Calculated properties

wolframite-type ScTaO4, rhenium-on-tantalum substitution, 1 out of 4 by mTASK -> net spin magnetization integrated over the cell 2 μB
Pb8SSe6Te [Cmmm], antimony-on-selenium substitution (site 2 of 2), 1 out of 12 by r2SCAN meta-GGA (remark: doubtful) -> net spin magnetization integrated over the cell 0.334 μB, maximum local spin moment 0.107 μB
Mg4IrPtAl2 [P-6m2], manganese-on-magnesium substitution (next to 3 Al, 3 Ir, 4 Mg and 1 Pt), 1 out of 16 by DFT (PBEsol) -> DOS within ~0.4 eV of EF 0.438 states/eV per atom, DOS spin polarization near EF -0.04 %, net spin magnetization integrated over the cell 3.244 μB, maximum local spin moment 3.469 μB
In3GaPAs3 [P3m1], (11-20) face, d_slab = 8.4 Å by r2SCAN meta-GGA -> surface energy σ 0.52 J m⁻²
Hf2SnS5Se, indium-on-hafnium substitution (next to 6 S) in a sheet, 1 out of 6 by r2SCAN meta-GGA (remark: doubtful) -> E_vac − EF 6.77 eV
Pt7Ni2 [P-31m], Co substituting for Ni, 1 in 6 by r2SCAN meta-GGA -> DOS within ~0.4 eV of EF 0.890 states/eV per atom, DOS spin polarization near EF -27.68 %, net spin magnetization integrated over the cell 14.01 μB, maximum local spin moment 2.310 μB
Hf2Cu2SnSiAsP [I2_12_12_1] by SevenNet-0 (machine-learned potential) -> ΔHf -0.48 eV atom⁻¹
Sc3NiAl3Si2, (10-10)-oriented film, slab thickness of about 11 Å, indexed in the ordered cell, Sc atoms nearest the surface replaced with Ti by HSE06 hybrid DFT -> theoretical Eg 0.00 eV
LaIrGeN [P4/nmm] by r²SCAN+SOC -> DOS within ~0.2 eV of EF 0.302 states/eV per atom
YLuSc2O6 [R3] by HSE06 hybrid DFT -> theoretical largest energy gap near the Fermi level 6.314 eV, theoretical energy separation between the highest filled and lowest empty states 6.314 eV
Mo2CrRuN4 [P3m1] by PBEsol+DMFT -> largest persistent d-electron local moment in the paramagnet 0.308 μB, highest instantaneous on-site magnetic moment of the d electrons 1.926 μB
GdPt2In [P63/mmc], (10-10) surface, 7.9 Å film by PBEsol+SOC -> surface energy σ 1.68 J m⁻²
Ba3V2O3S4 [P63], Sc substituting for V (3-fold site), 1 in 4 by TM -> DOS within ~0.4 eV of EF 0.189 states/eV per atom, DOS spin polarization near EF 69.27 %, net spin magnetization integrated over the cell 1.708 μB, maximum local spin moment 0.968 μB
NbW4 [C2/m] by HSE06 hybrid DFT -> theoretical Eg 0.00 eV
GaAlN2 [Pna21], (100) surface, 8.2 Å film by WC -> theoretical Eg 2.19 eV
WPt3Cu2 [P4/mmm] by PET-OMAD-S (machine-learned potential) -> cell volume per atom 13.9 Å3/atom
CaRuRhC2 [I-4m2], (100) face, d_slab = 7.4 Å by HSE06 hybrid DFT (remark: doubtful: it includes the strain energy of another functional's geometry) -> surface energy σ 1.25 J m⁻²
Cd2Zn5Te7 [R3m] by r2SCAN meta-GGA -> cell parameter a 4.402 Å, unit-cell edge length c 76.08 Å
Zr3Au2Al [Fd-3m], Cu substituting for Au, 1 in 8 by r2SCAN meta-GGA -> theoretical energy separation between the highest filled and lowest empty states 0.000 eV
Ca2AuO2Br [R-3m], (11-20) face, d_slab = 9.4 Å by DFT (PBEsol) -> theoretical minimum direct band gap 2.221 eV
Ir3Zn7 [C2/m] by r2SCAN meta-GGA -> DOS within ~0.2 eV of EF 0.267 states/eV per atom
KMgSbCl6 [P312], (11-20) face, d_slab = 13.4 Å by HSE06 hybrid DFT -> ionisation energy 7.37 eV
B5P2AsBiSb [P1] by DFT (PBEsol) -> ΔHf 0.11 eV atom⁻¹
Ni5AlSe2 [I4/mmm], sheet, 3 layers by rVV10 (remark: doubtful) -> cleavage energy 0.51 J m⁻²
CoNiB [Fdd2], Ga substituting for Co, 1 in 8 by DFT-LDA -> DOS within ~0.4 eV of EF 0.717 states/eV per atom
CaAgSb [Pnma], (010) face, d_slab = 9.1 Å by DFT-LDA -> conduction band minimum below the vacuum level 3.61 eV
Ga3Al2P2Sb3 [Cm] by OFR2 (remark: doubtful: it includes the strain energy of another functional's geometry) -> ΔHf -0.31 eV atom⁻¹
Ag5Cu4 [I4/mmm], (101) face, d_slab = 11.3 Å by DFT-LDA -> DOS within ~0.2 eV of EF 0.300 states/eV per atom
Pd7Ge [Fm-3m] by DFT (PBEsol) -> DOS within ~0.4 eV of EF 1.116 states/eV per atom
CrSnS2 [P-1], N substituting for S, 1 in 16 by HSE06 hybrid DFT (remark: doubtful: the result may owe much to the strain of another method's geometry) -> DOS within ~0.4 eV of EF 0.165 states/eV per atom, net spin magnetization integrated over the cell 0.021 μB, maximum local spin moment 2.604 μB
Cd2Zn5S6Te [R3m], neutral cadmium vacancy (site 2 of 2), 42 atoms per supercell, pure elements as reference by HSE06 hybrid DFT (remark: doubtful: it includes the strain energy of another functional's geometry) -> formation enthalpy 4.10 eV
Sr2CaInN [P4/mmm], lead-on-strontium substitution, 1 out of 16 by r2SCAN meta-GGA -> substitution energy 1.01 eV